{"formula": "an N vacancy with added H near the interface of Al2SiO5 on GaN(0001)", "case": "0.8 Å into the GaN from interface 2, the N face, (000-1), of GaN against Al2SiO5", "xc": "TASK", "remark": "one site in one model; a metastable level in HSE06; includes a wider rearrangement of the stack; its depth differs with its charge; the same calculation in HSE06 missed its lab check", "ε(+1/0) − E_VBM, GaN [eV]": 1.35}
{"formula": "near-interface Ga dangling bond (three N neighbours) with an extra O, SiO2 on polar-face GaN", "case": "0.7 Å into the GaN from interface 1, the Ga face, (0001), of GaN against SiO2", "xc": "HISS", "remark": "one site in one model; a lower structure may be missing; the passivant also bonds to other atoms; the same calculation in HSE06 missed its lab check", "ε(+1/0) − E_VBM, GaN [eV]": 1.32, "ε(0/-1) − E_VBM, GaN [eV]": 1.58}
{"formula": "an N dangling bond (backed by two Si) with added F near the interface of Si3N4 on the polar faces of GaN", "case": "1.8 Å into the amorphous Si3N4 from interface 2, the N face, (000-1), of GaN against Si3N4", "xc": "TASK", "remark": "one site in one model; one charge is only metastable; the glass itself may hold the carrier; a lower structure may be missing; the passivant doesn't stay bonded at the defect; the defect moves or rebonds away from this site; the carrier is trapped on other atoms nearby; the same calculation in HSE06 missed its lab check", "ε(+1/-1) − E_VBM, GaN [eV]": 0.12}
{"formula": "V_Ga(H)_3 defect near the interface of an Al2O3 overlayer on GaN(0001)", "case": "3.4 Å into the GaN from interface 1, the Ga face, (0001), of GaN against Al2O3", "xc": "HISS", "remark": "one site in one model; includes a wider rearrangement of the stack; the same calculation in HSE06 missed its lab check", "ε(+2/0) − E_VBM, GaN [eV]": 0.90}